DFT results

Formula & Symmetry & Case & Theory & avg. distance from Ag to its 2 NNs [Å] & avg. distance from Au to its 2 NNs [Å] \\
\hline
AuAgK$_{2}$Rb$_{2}$P$_{2}$ & Pm & m/n superlattice, m = 2, n = 2 & HSE06 & 2.449 & 2.405 \\